Calculated properties

## tetragonal ordered SrHf0.5Zr0.5O3 in P4/mbm
LAK results
remark: doubtful: it includes the strain energy of another functional's geometry
energy relative to the I4/m order: 0.267 meV/atom